First-principles data

According to rev-vdW-DF2, HI adsorbed on Al-terminated Al3Ti(110) precovered with 6.4 I per nm² (1.4 nm² surface supercell) (remark: this method missed its lab check on clean surfaces; an adsorbed state may be short-lived; the layer has a lower arrangement that the search missed) has a change in E_ads with respect to the pristine surface (positive = less strongly bound) of 0.02 eV.

At the rev-vdW-DF2//r2SCAN+rVV10 level, the etch step (*O)3SiF + H2O(g) → (*O)2SiF(OH) + *OH (H2O breaking the Si-O back bond) on amorphous SiO2 with an areal fluorine density of 4.1 atoms/nm² (at the Si atom initially bonded to one F (1.56 Å) and three O (1.61, 1.62, 1.64 Å), 1.62 Å bond cleaved, 1.45 nm² surface cell) (remark: r2SCAN+rVV10 missed its lab check on barriers; one patch of a glass that a learned potential made; one site of one small amorphous model; the surface is metastable, as it has a lower form) shows an activation energy from the adsorbed state of 1.10 eV, a transition-state energy minus the sum of the isolated reactant energies of 0.86 eV, a reverse activation energy of 1.81 eV and an effective barrier (largest energy rise from an earlier to a later state along the pathway) of 1.10 eV.

According to rev-vdW-DF2, TaCp(NH) adsorbed on N-terminated ε-TaN(10-11) has a Ta-N bond length of the adsorbed species of 2.25 angstrom.

At the r2SCAN with half a core hole level, an O atom (neighbours Ga at 1.88 Å (which has 4 O), Ga at 2.08 Å (6 O), In at 2.25 Å (6 O), In at 2.40 Å (6 O)) in amorphous In-Ga oxide (In:Ga = 1:5) (defect-free, quenched sample 2, 1 eV broadening, energy scale calibrated to ZnO's measured peak) (remark: not checked against measurements; a learned potential made the glass) shows a maximum cross-section σ_max of the 1st of 3 O K-edge absorption peaks of 1.41 Mb, a X-ray absorption cross-section σ at the 2nd of 3 O K-edge peaks of 0.82 Mb and a peak absorption cross section σ_peak at the oxygen K edge (3rd peak out of 3) of 0.83 Mb.

According to r2SCAN+rVV10, the etch step *Al + *OH + HCl(g) + H2O(g) → *Al-Cl + H2O(g) + H2O(g) (HCl turning OH into H2O, with H2O as the proton's relay) on hydroxylated α-Al2O3(1-102) (4.1 nm⁻² terminal OH, 4.1 nm⁻² bridging OH) (1.22 nm² supercell) (remark: the path is probably at a poor site) has a vacuum-referenced energy of the slab's highest occupied state after reaction and desorption of any volatile product of -6.81 eV, a lowest unoccupied energy level of the slab relative to vacuum after the reaction step and removal of any gaseous product of -1.87 eV and a dipole moment change Δμz per cell (z pointing out of the surface, after minus before the step, any volatile product removed) of -0.36 e Å.

At the rev-vdW-DF2 level, an interstitial hydrogen impurity just beneath the (100) face of molybdenum (adsorbate density 10.1 H nm⁻² (8/cell), lowest-energy position of the weakest-bound atom for depths from 2.15 to 4.3 Å, remaining adsorbates on the surface) shows a maximum displacement of a substrate atom due to all H atoms in the supercell of 0.38 angstrom and a H-induced host strain energy (supercell total for all H atoms) of 0.70 eV.

According to r2SCAN + T-matrix and Boltzmann transport, substitutional W in Si (defect charge -1, spin moment 1 μB, 1×10²⁰ defects per cm³, phonon-electron scattering not included) (remark: this method missed its lab check on dopants that give free carriers; leaves out scattering by the defect's spin or reorientation; sensitive to a small gap between the defect's levels) has an average phonon-defect scattering rate at 1 THz due to force-constant changes only of 0.16 ns⁻¹, an average phonon-defect scattering rate at 1.5 THz due to force-constant changes only of 0.76 ns⁻¹, an average phonon-defect scattering rate at 2 THz due to force-constant changes only of 2.3 ns⁻¹, an average phonon-defect scattering rate at 3 THz due to force-constant changes only of 19 ns⁻¹, an average phonon-defect scattering rate at 4 THz due to force-constant changes only of 130 ns⁻¹ and an average phonon-defect scattering rate at 6 THz due to force-constant changes only of 87 ns⁻¹.

According to HSE06 on r2SCAN geometries, Ge on Ga's site at the perfect basal screw dislocation in GaN [P63mc] (Burgers vector 1/3⟨11-20⟩, line along ⟨11-20⟩, core structure: shuffle set, in the middle of a six-membered ring, one defect per 12.7 Å of line) (remark: not checked against measurements) has an equilibrium charge state q at the dislocation core for EF = E_VBM + Eg/2 of 1 e, an equilibrium charge state q in the bulk for EF = E_VBM + Eg/2 of 1 e and a (+1/-1) transition level above the bulk valence band maximum for the defect at the dislocation core of 2.65 eV.

According to DFT (r2SCAN), an O vacancy holding one H (charge 0; as H on metal; the missing O was bonded to 1 Ga and 3 Zn; nearest metals Zn at 1.8 Å, Zn at 1.9 Å, Ga at 1.9 Å, Ga at 2.9 Å and Zn at 3.0 Å) in amorphous Ga-Zn mixed oxide with a molar Ga-to-Zn ratio of 1:1 (remark: not checked against measurements; a learned potential made the glass; it may ionize in a larger cell; this form is never the stable one in HSE06) has a square root of the second central moment of the full EPR spectrum due to In, Ga and H hyperfine interactions of 147.2 mT, a residual In, Ga and H hyperfine-induced ESR width without the dominant nucleus (SD of the full spectrum about its centre) of 10.3 mT and a PR_spin (fraction of cell, ≈160 atoms) of 0.029.

According to rev-vdW-DF2, CH3CHCH2 on the θ-CuAl2(101) surface terminated by Al and Cu (remark: this method missed its lab check) has a ΔE_ads (negative for stable adsorption) of -0.41 eV and an E_f (vs. CH4(g), H2(g)) of 2.42 eV.

At the rev-vdW-DF2//r2SCAN+rVV10 level, the reaction O-H* + O-Mg(C5H5)* → (O)2Mg* + CpH (later ligand exchange; following O-H* + MgCp2 → O-Mg(C5H5)* + CpH; the grafted Mg is bonded to two O and one OH of the surface) on hydroxylated monoclinic HfO2(-111), with 2.3 terminal OH and 2.3 bridging OH per nm² (1.31 nm² cell) (remark: not checked against measurements) shows a ΔE_rxn (to separated products) of 2.18 eV, a reaction energy to the bound products, pre-desorption of 1.03 eV and an energy required to desorb the gaseous product of 1.15 eV.

At the RPBE//rev-vdW-DF2 level, CH3OH(ads) → CH3O(ads) + H(ads) on Me-amd-precovered (2.5 nm⁻²) Ir(111) (1.61 nm² cell, Me-amd: N,N'-dimethylacetamidinate) (remark: not checked against measurements) shows a ΔE_rxn (species adsorbed separately) of 0.70 eV.

At the CCSD(T)//ωB97X-D3(BJ) level, the gas-phase protolysis NiHCl + H2 → NiH2 + HCl (remark: the same calculation in ωB97M-V missed its lab check on transition metals' reaction enthalpies; a large T1 diagnostic; a ground state's spin is unsure) shows an enthalpy change of the reaction at 298 K of 142.8 kJ mol⁻¹.

According to PBEsol on rescaled r2SCAN geometries, one carbon atom captured by a single vacancy in Os [P63/mmc] (C at a site neighboring 5 Os) (remark: not checked against measurements) has a binding energy of interstitial carbon to the vacancy excluding ZPE (positive for attraction) of 1.82 eV and a trapping energy of interstitial carbon at the vacancy (positive if trapping is favourable, including r2SCAN zero-point energy) of 1.83 eV.

At the RPBE on rescaled r2SCAN geometries level, a free-standing 0.59 nm diameter [2-1-10] nanowire of TaSi2 [P6222] (9 atoms per repeat, as Ta3Si6, 300 K, current along the wire) (remark: not checked against measurements; partly reconstructed from the ideal cut) shows a ballistic conductance of 1.02 G₀, a conductance per unit cross-section in the ballistic limit of 0.285 ×10¹⁵ S/m², a ballistic conductance per unit area relative to bulk of 0.770 and a conductivity ratio σ/σ_bulk assuming equal, constant relaxation times of 1.03.

At the harmonic transition-state theory on r2SCAN+rVV10//rev-vdW-DF2 level, CHCHCHCHCCH* dissociation into CHCHCH* and CHCCH* on the Hf/N-terminated HfN(100) surface (remark: the same calculation in rev-vdW-DF2 missed its lab check on barriers) shows a log₁₀ of the forward rate constant kf (s⁻¹) at 200 °C of 0.6, a log₁₀ of the forward rate constant kf (s⁻¹) at 300 °C of 2.9, a log₁₀ of the forward rate constant kf (s⁻¹) at 400 °C of 4.5 and a log10(k_rev/s⁻¹) at 300 °C, per site at unit coverages of 3.6.

According to r2SCAN+rVV10, a C atom (in C6H16NSi; bonded to 3 H and C; C-C 1.53 Å) of reacted SiH3(NiPr2) (split into C6H16NSi (on Al and N) and H (on Al)) on clean AlN(10-10) surface (coverage = 1.08/nm2) (remark: other products may be lower) has a carbon–hydrogen bond length of 1.09 angstrom and a z − z(top heavy atom of the adsorbate-free surface) of 3.1 angstrom.

At the HSE06-D3(BJ)//r2SCAN+rVV10 level, the etch reaction LaF3(s) + Htfac(g) → LaF2(tfac)(g) + HF(g) (tfac = trifluoroacetylacetonate) of bulk crystalline LaF3 [P-3c1] (remark: only r2SCAN+rVV10 has a lab check's verdict) shows an overall energy of reaction per atom etched of 3.91 eV.

According to DD-r2SCAN, a vacancy–Cl defect pair (V_Si–Cl_C) in 4H-SiC [P63mc] (C_h–Si_k site pair, total magnetization 1 μ_B (q = 0) and 0 μ_B (q = -1)) (remark: from an extrapolated curve; such barriers missed their lab check, and real ones can be far lower) has an Eb,p (classical, CC diagram, q = -1 before capture) of 2.49 eV.

At the HSE06 (relaxed in HSE06) level, a-InGaZnO4 containing one V_O (cooling rate = 270 K/ps) (number of atoms: 168, sample index: 8) (remark: a learned potential made the glass; not checked against measurements; corrected for the glass's own relaxation) shows a long-range migration barrier from the lowest-energy site, charge state +2 of 1.16 eV.

At the r2SCAN molecular dynamics level, one impact of a neutral 25 eV Ar atom on (0001)-oriented beta-Si3N4 with 6.0 OH plus 6.0 NH per nm² of surface (normally incident, straight-line path 1.51 Å from one H at a height of 1.1 Å above the top and 0.44 Å from a second H at a height of 0.5 Å above the top, Ts = 0 K, depth positive into the host from its highest atom, negative above) (remark: one trajectory, not a mean) shows a kinetic energy carried by the projectile 1.2 fs into the trajectory of 25.03 eV, a kinetic energy carried by the projectile 7.1 fs into the trajectory of 24.92 eV, a kinetic energy carried by the projectile 13 fs into the trajectory of 23.95 eV, a kinetic energy carried by the projectile 19 fs into the trajectory of 19.30 eV, a kinetic energy carried by the projectile 24.9 fs into the trajectory of 10.76 eV and a kinetic energy carried by the projectile 26.6 fs into the trajectory of 8.64 eV.

According to r2SCAN on r2SCAN+rVV10 geometries, the reaction Si-C + HBr → Si-Br + H-C of one molecule with one Si-C bond in amorphous SiOCN (hydrogen content 11 at.%, cell composition Si40O40N18C10H14) (lowest located in a site search for this bond type) (remark: barely checked against measurements; the glass is a bond-switching model; probably about 0.2 eV too low, to judge by coupled cluster on molecules) has a transition-state energy relative to the gas-phase molecule and pristine glass of 0.81 eV.

According to ωB97M-V/SMD//B3LYP-D4, breaking of the Ge-H bond of GeH3-H by OH⁻ ions accompanied by N(CH3)4⁺ in aqueous solution (3 more waters included explicitly, 1 mol dm⁻³ etchant with its components already associated, proceeds associatively) (remark: this method missed its lab check; a structure keeps a stray imaginary mode) has a Gibbs energy ΔG of transition state 3 (hydrogen transfer step) with respect to infinitely separated reactants at 25 °C of 109.4 kJ mol⁻¹.

According to G0W0@ωB97X-D3(BJ)//ωB97X-D3(BJ), gaseous Co(tBu-dad) (name: (1,4-di-tert-butyl-1,4-diazabutadiene)cobalt) (remark: not checked against measurements; a ground state's spin is unsure) has a binding energy of occupied level 25 counted down from the HOMO, degenerate levels counted once of 13.8 eV, a binding energy of occupied level 26 counted down from the HOMO, degenerate levels counted once of 14.2 eV, a binding energy of occupied level 27 counted down from the HOMO, degenerate levels counted once of 14.7 eV, a binding energy of occupied level 28 counted down from the HOMO, degenerate levels counted once of 15.1 eV, a binding energy of occupied level 29 counted down from the HOMO, degenerate levels counted once of 15.5 eV and a binding energy of occupied level 30 counted down from the HOMO, degenerate levels counted once of 16.4 eV.

At the harmonic transition-state theory on optB88-vdW//rev-vdW-DF2 level, the elementary step N(CH3)2* → CH3NCH2* + H* on the Al termination of Al3Ta(110) at 8.6 nm⁻² O precoverage (1.4 nm² surface supercell) (remark: the same calculation in rev-vdW-DF2 missed its lab check on clean surfaces' barriers; the surface itself rearranges; the layer rearranges into a lower form than its reference; the layer has a lower arrangement that the search missed; counts from the reactant's rearranged layer; the search may have missed a lower arrangement of the layer) shows a log₁₀ of the forward rate constant kf (s⁻¹) at 200 °C of -2.2, a log₁₀ of the forward rate constant kf (s⁻¹) at 300 °C of 0.7 and a log₁₀ of the forward rate constant kf (s⁻¹) at 400 °C of 2.6.

According to r2SCAN molecular dynamics, a PKA on the N sublattice of BN (hexagonal BN structure, atom with 3 B neighbours, 192 atoms at 0 K, lattice from r2SCAN+rVV10, recoil direction [-0.1 -0.52 0.62 1] (77° from a bond), passing 1.2 Å from the B atom 3.0 Å along the path, one run with a 24.8 eV recoil) has a number of boron vacancies remaining of 0.00, a number of nitrogen vacancies remaining of 1, a final N_int + N_off-site + N_antisite of 2, a number of replacement atoms (excluding antisites) of 0.00 and a final distance of the primary recoil atom from its original lattice site of 2.5 angstrom.

At the HSE06-D3(BJ) on r2SCAN+rVV10 geometries level, one N2 molecule on free-standing graphene with a divacancy whose 4 rim atoms are replaced by N (remark: r2SCAN+rVV10 missed its lab check on the few such cases measured; one such state, which may not be the lowest) shows a reaction energy for dissociative chemisorption from the gas phase of 5.26 eV.

At the DFT (PBEsol) level, polar orthorhombic (Pca21) HfO2 with In on 6.25% of the cation sites and compensating vacancies on 1.56% of the O sites ((001) film at -2% biaxial strain, one quasi-random Hf30In2O63 cell, uniform polarization reversal with oxygen crossing the cation planes, through Pbcm) (remark: not checked against measurements) shows a barrier height for polarization switching of 158.0 meV per formula unit, an energy offset of the reversed-polarization state from the starting state, without dopant migration of 10.3 meV per formula unit and a Ps along c (ΔP/2) of 67.4 μC/cm2.

At the rev-vdW-DF2 with HSE06 band edges level, a substitutional Ba impurity at the Al site in CuAu-I Ga0.5Al0.5As (ordered alloy, chemical potentials referenced to the elemental phases) (remark: not converged with the cell's size; not checked against measurements) shows a formation energy for EF in the middle of the band gap of 1.83 eV and a most stable charge state with the Fermi level at midgap of -1 e.

At the HSE06 ΔSCF on r2SCAN+rVV10 geometries level, a surface O atom (bonded to 2 Zr, and to Zr of the adsorbate; 0.1 Å above the adsorbate-free surface's top heavy atom) beside intact adsorbed Zr(NMe2)4 on pristine (-111) facet of m-ZrO2 (coverage = 0.75/nm2) (remark: its lab check passed, but had no case like this; at best metastable, as a reacted form is lower) shows an O 1s core ionization energy (relative to the vacuum level of the surface with no adsorbate, calibrated using one experimental peak) of 534.53 eV and an O 1s chemical shift referenced to the substrate's own O 1s line of -0.65 eV.

At the r2SCAN+rVV10 level, the reaction Si-O + HCl → Si-Cl + H-O of one molecule with one Si-O bond in Si4O5N2 glass (at one 1.64 Å bond picked for a low transition state and for a low product, with the attacked Si bonded to 3 O and 1 N, and the leaving O to 2 Si at an angle of 94° to the bond, before the molecule comes) (remark: a learned potential made the glass) shows a Bader charge on the attacked Si atom of 3.21 e and a q_Bader(leaving O) of -1.61 e.

According to BEEF-vdW on rev-vdW-DF2 geometries, an ordered monolayer of the amine C18H39N (R-NH2 → RNH2*, R = octadecyl) on bare rutile TiO2(110) (3.49 molecules/nm², 2 per cell) (remark: not checked against measurements; sensitive to the slab's thickness) has an energy change per molecule on reaction of the gas with the uncoated surface (negative if energy is released) of -1.83 eV.